Simulation summary

With transition-state theory with Eckart tunneling on PW6B95-D3(BJ)//ωB97X-D3(BJ), we obtain for the gas-phase ligand exchange GaF3 + Si(CH3)3(N(CH3)2) → Ga(N(CH3)2)F2 + SiF(CH3)3 (remark: not checked against measurements; overstated, as the saddle lies below the reactants) a log₁₀ of the second-order rate constant (cm³ molecule⁻¹ s⁻¹) in the infinite-pressure limit at 100 °C of -9.5, a log₁₀ of the second-order rate constant (cm³ molecule⁻¹ s⁻¹) in the infinite-pressure limit at 200 °C of -9.6, a log₁₀ of the second-order rate constant (cm³ molecule⁻¹ s⁻¹) in the infinite-pressure limit at 300 °C of -10.1 and a log₁₀ of the second-order rate constant (cm³ molecule⁻¹ s⁻¹) in the infinite-pressure limit at 400 °C of -10.8.
With transition-state theory with Eckart tunneling on PBE0-D3(BJ)//ωB97X-D3(BJ), we obtain for the gas-phase conversion of Ta(OH)3Br2 to Ta(OH)4Br via protonolysis by H2O with release of HBr (remark: the same calculation in ωB97M-V missed its lab check on rates; overstated, as the saddle lies below the reactants) a log₁₀ of the second-order rate constant (cm³ molecule⁻¹ s⁻¹) in the infinite-pressure limit at 100 °C of -12.7, a log₁₀ of the second-order rate constant (cm³ molecule⁻¹ s⁻¹) in the infinite-pressure limit at 200 °C of -13.0, a log₁₀ of the second-order rate constant (cm³ molecule⁻¹ s⁻¹) in the infinite-pressure limit at 300 °C of -13.2 and a log₁₀ of the second-order rate constant (cm³ molecule⁻¹ s⁻¹) in the infinite-pressure limit at 400 °C of -13.3.
With transition-state theory with Eckart tunneling on PW6B95-D3(BJ)//ωB97X-D3(BJ), we obtain for the gas-phase reaction Hf(CH3)2Cp2 + SiCl(OSiH3)3 → Hf(CH3)Cp2Cl + Si(CH3)(OSiH3)3 (second reactant: a molecular model of a chloride; surface modeled: silica) (remark: not checked against measurements; part of the path wasn't followed, so the barrier may be higher) a log₁₀ of the second-order rate constant (cm³ molecule⁻¹ s⁻¹) in the infinite-pressure limit at 100 °C of -32.5, a log₁₀ of the second-order rate constant (cm³ molecule⁻¹ s⁻¹) in the infinite-pressure limit at 200 °C of -29.4, a log₁₀ of the second-order rate constant (cm³ molecule⁻¹ s⁻¹) in the infinite-pressure limit at 300 °C of -27.4 and a log₁₀ of the second-order rate constant (cm³ molecule⁻¹ s⁻¹) in the infinite-pressure limit at 400 °C of -25.9.
With transition-state theory with Eckart tunneling on PW6B95-D3(BJ)//ωB97X-D3(BJ), we obtain for the gas-phase ligand exchange Ir(acac)3 + BH3 → IrH(acac)2 + BH2OC(CH3)(CHC(CH3)(O)) (acac: acetylacetonate) (remark: not checked against measurements) a log₁₀ of the second-order rate constant (cm³ molecule⁻¹ s⁻¹) in the infinite-pressure limit at 100 °C of -15.7, a log₁₀ of the second-order rate constant (cm³ molecule⁻¹ s⁻¹) in the infinite-pressure limit at 200 °C of -15.2, a log₁₀ of the second-order rate constant (cm³ molecule⁻¹ s⁻¹) in the infinite-pressure limit at 300 °C of -14.8 and a log₁₀ of the second-order rate constant (cm³ molecule⁻¹ s⁻¹) in the infinite-pressure limit at 400 °C of -14.5.
With transition-state theory with Eckart tunneling on ωB97M-V//ωB97X-D3(BJ), we obtain for the gas-phase reaction RuCp2 + Si(NH2)(OSiH3)3 → Ru(NH2)Cp + Si(OSiH3)3(cyclo[CHCHCHCHCH]) (second reactant: a molecular model of an amino group on oxide; surface modeled: silicon oxynitride) (remark: not checked against measurements; another of the model's groups binds in the highest saddle, which may lie too low) a log₁₀ of the second-order rate constant (cm³ molecule⁻¹ s⁻¹) in the infinite-pressure limit at 100 °C of -55.4, a log₁₀ of the second-order rate constant (cm³ molecule⁻¹ s⁻¹) in the infinite-pressure limit at 200 °C of -46.1, a log₁₀ of the second-order rate constant (cm³ molecule⁻¹ s⁻¹) in the infinite-pressure limit at 300 °C of -41.0 and a log₁₀ of the second-order rate constant (cm³ molecule⁻¹ s⁻¹) in the infinite-pressure limit at 400 °C of -37.4.
With transition-state theory with Eckart tunneling on r2SCAN-D4//ωB97X-D3(BJ), we obtain for the gas-phase silylation Ni(EtCp)2 + SiH4 → Ni(EtCp)(SiH3) + EtCpH (EtCpH: 1-ethylcyclopentadiene) (remark: not checked against measurements) a log₁₀ of the second-order rate constant (cm³ molecule⁻¹ s⁻¹) in the infinite-pressure limit at 100 °C of -32.4, a log₁₀ of the second-order rate constant (cm³ molecule⁻¹ s⁻¹) in the infinite-pressure limit at 200 °C of -28.4, a log₁₀ of the second-order rate constant (cm³ molecule⁻¹ s⁻¹) in the infinite-pressure limit at 300 °C of -25.7 and a log₁₀ of the second-order rate constant (cm³ molecule⁻¹ s⁻¹) in the infinite-pressure limit at 400 °C of -23.8.
With transition-state theory with Eckart tunneling on r2SCAN-D4//ωB97X-D3(BJ), we obtain for the gas-phase reaction MoCp2 + Si(OH)2(OSiH3)2 → MoH(OSi(OH)(OSiH3)2)Cp2 (second reactant: a molecular model of a geminal silanol; surface modeled: silica) (remark: not checked against measurements; needs a change of spin, so may be far slower; another path, which needs no crossing of spins, may set the rate) a log10 k_HPL (singlet pathway, T = 100 °C, k in cm³/molecule/s) of -18.5, a log10 k_HPL (singlet pathway, T = 200 °C, k in cm³/molecule/s) of -18.3, a log10 k_HPL (singlet pathway, T = 300 °C, k in cm³/molecule/s) of -18.2 and a log10 k_HPL (singlet pathway, T = 400 °C, k in cm³/molecule/s) of -18.0.
With transition-state theory with Eckart tunneling on PW6B95-D3(BJ)//ωB97X-D3(BJ), we obtain for the gas-phase addition MoO2(acac)2 + BCl3 → MoO(BCl2O)(acac)2Cl (acac: acetylacetonate) (remark: not checked against measurements; overstated, as the saddle lies below the reactants; may be far slower at low pressure) a log₁₀ of the second-order rate constant (cm³ molecule⁻¹ s⁻¹) in the infinite-pressure limit at 100 °C of -15.2, a log₁₀ of the second-order rate constant (cm³ molecule⁻¹ s⁻¹) in the infinite-pressure limit at 200 °C of -15.4, a log₁₀ of the second-order rate constant (cm³ molecule⁻¹ s⁻¹) in the infinite-pressure limit at 300 °C of -15.5 and a log₁₀ of the second-order rate constant (cm³ molecule⁻¹ s⁻¹) in the infinite-pressure limit at 400 °C of -15.6.
With transition-state theory with Eckart tunneling on PBE0-D3(BJ)//ωB97X-D3(BJ), we obtain for the gas-phase reaction Ru(acac)2(CO) + C6H5OH → RuH(OC6H5)(acac)2(CO) (second reactant: a molecular model of a phenolic hydroxyl; surface modeled: an oxidised carbon mask, or a resist; acac: acetylacetonate) (remark: not checked against measurements; in ωB97M-V at 300 °C it's limited by the product's own Gibbs energy, so only an upper bound; a species has a lower, rearranged form; needs a change of spin, so may be far slower; a path in another spin may be far faster; the path may end in a higher isomer of the product; a species is a high-lying triplet, not what would really form) a log10 k_HPL (singlet pathway, T = 100 °C, k in cm³/molecule/s) of -40.5, a log10 k_HPL (singlet pathway, T = 200 °C, k in cm³/molecule/s) of -34.9, a log10 k_HPL (singlet pathway, T = 300 °C, k in cm³/molecule/s) of -31.2 and a log10 k_HPL (singlet pathway, T = 400 °C, k in cm³/molecule/s) of -28.6.
Calculations on the gas-phase protolysis W(OH)3Cl3 + H2O → W(OH)4Cl2 + HCl with transition-state theory with Eckart tunneling on r2SCAN-D4//ωB97X-D3(BJ) (remark: the same calculation in ωB97M-V missed its lab check on rates; a lower saddle may exist) yield a log₁₀ of the second-order rate constant (cm³ molecule⁻¹ s⁻¹) in the infinite-pressure limit at 100 °C of -20.4, a log₁₀ of the second-order rate constant (cm³ molecule⁻¹ s⁻¹) in the infinite-pressure limit at 200 °C of -19.1, a log₁₀ of the second-order rate constant (cm³ molecule⁻¹ s⁻¹) in the infinite-pressure limit at 300 °C of -18.3 and a log₁₀ of the second-order rate constant (cm³ molecule⁻¹ s⁻¹) in the infinite-pressure limit at 400 °C of -17.6.
Calculations on the gas-phase ligand exchange SiH(CH3)2(N(CH3)2) + AlH3 → SiH2(CH3)(N(CH3)2) + AlH2(CH3) with transition-state theory with Eckart tunneling on ωB97M-V//ωB97X-D3(BJ) (remark: not checked against measurements) yield a log₁₀ of the second-order rate constant (cm³ molecule⁻¹ s⁻¹) in the infinite-pressure limit at 100 °C of -23.0, a log₁₀ of the second-order rate constant (cm³ molecule⁻¹ s⁻¹) in the infinite-pressure limit at 200 °C of -21.2, a log₁₀ of the second-order rate constant (cm³ molecule⁻¹ s⁻¹) in the infinite-pressure limit at 300 °C of -20.1 and a log₁₀ of the second-order rate constant (cm³ molecule⁻¹ s⁻¹) in the infinite-pressure limit at 400 °C of -19.2.
Calculations on the gas-phase reaction SiH2(CH3)(N(CH3)2) + H2 → SiH3N(CH3)2 + CH4 with transition-state theory with Eckart tunneling on CCSD(T)//ωB97X-D3(BJ) (remark: the same calculation in ωB97M-V missed its lab check on rates) yield a log₁₀ of the second-order rate constant (cm³ molecule⁻¹ s⁻¹) in the infinite-pressure limit at 100 °C of -50.7, a log₁₀ of the second-order rate constant (cm³ molecule⁻¹ s⁻¹) in the infinite-pressure limit at 200 °C of -42.8, a log₁₀ of the second-order rate constant (cm³ molecule⁻¹ s⁻¹) in the infinite-pressure limit at 300 °C of -37.6 and a log₁₀ of the second-order rate constant (cm³ molecule⁻¹ s⁻¹) in the infinite-pressure limit at 400 °C of -33.8.
Calculations on the gas-phase oxidative addition IrCp + H2O → IrHCp(OH) with transition-state theory with Eckart tunneling on ωB97M-V//ωB97X-D3(BJ) (remark: this method missed its lab check on rates; needs a change of spin, so may be far slower; another path, which needs no crossing of spins, may set the rate; overstated, as the saddle lies below the reactants; may be far slower at low pressure; strong spin-orbit coupling is left out) yield a log10 k_HPL (singlet pathway, T = 100 °C, k in cm³/molecule/s) of -9.3, a log10 k_HPL (singlet pathway, T = 200 °C, k in cm³/molecule/s) of -9.5, a log10 k_HPL (singlet pathway, T = 300 °C, k in cm³/molecule/s) of -10.0 and a log10 k_HPL (singlet pathway, T = 400 °C, k in cm³/molecule/s) of -10.5.
Calculations on the metathesis reaction SiHCl3 + BBr3 → SiBrCl3 + BHBr2 in the gas phase with transition-state theory with Eckart tunneling on ωB97M-V//ωB97X-D3(BJ) (remark: not checked against measurements) yield a log₁₀ of the second-order rate constant (cm³ molecule⁻¹ s⁻¹) in the infinite-pressure limit at 100 °C of -30.2, a log₁₀ of the second-order rate constant (cm³ molecule⁻¹ s⁻¹) in the infinite-pressure limit at 200 °C of -27.0, a log₁₀ of the second-order rate constant (cm³ molecule⁻¹ s⁻¹) in the infinite-pressure limit at 300 °C of -24.9 and a log₁₀ of the second-order rate constant (cm³ molecule⁻¹ s⁻¹) in the infinite-pressure limit at 400 °C of -23.4.
With transition-state theory with Eckart tunneling on PBE0-D3(BJ)//ωB97X-D3(BJ), we obtain for the gas-phase protolysis Rh(hfac)(CO)2 + (CH3)2NNH2 → Rh(CH3N(CH3)NH)(CO)2 + Hhfac (Hhfac: hexafluoroacetylacetone (enol), hfac: hexafluoroacetylacetonate) (remark: the same calculation in ωB97M-V missed its lab check on rates; a lower saddle may exist; one step's saddle wasn't found in DFT) a log₁₀ of the second-order rate constant (cm³ molecule⁻¹ s⁻¹) in the infinite-pressure limit at 100 °C of -22.2, a log₁₀ of the second-order rate constant (cm³ molecule⁻¹ s⁻¹) in the infinite-pressure limit at 200 °C of -20.8, a log₁₀ of the second-order rate constant (cm³ molecule⁻¹ s⁻¹) in the infinite-pressure limit at 300 °C of -19.9 and a log₁₀ of the second-order rate constant (cm³ molecule⁻¹ s⁻¹) in the infinite-pressure limit at 400 °C of -19.3.
With transition-state theory with Eckart tunneling on PBE0-D3(BJ)//ωB97X-D3(BJ), we obtain for the gas-phase ligand exchange MoCp2Cl2 + Al(CH3)3 → Mo(CH3)Cp2Cl + Al(CH3)2Cl (remark: not checked against measurements; spin-contaminated; a far lower saddle may exist; another path may be far faster) a log₁₀ of the second-order rate constant (cm³ molecule⁻¹ s⁻¹) in the infinite-pressure limit at 100 °C of -19.4, a log₁₀ of the second-order rate constant (cm³ molecule⁻¹ s⁻¹) in the infinite-pressure limit at 200 °C of -18.6, a log₁₀ of the second-order rate constant (cm³ molecule⁻¹ s⁻¹) in the infinite-pressure limit at 300 °C of -18.1 and a log₁₀ of the second-order rate constant (cm³ molecule⁻¹ s⁻¹) in the infinite-pressure limit at 400 °C of -17.7.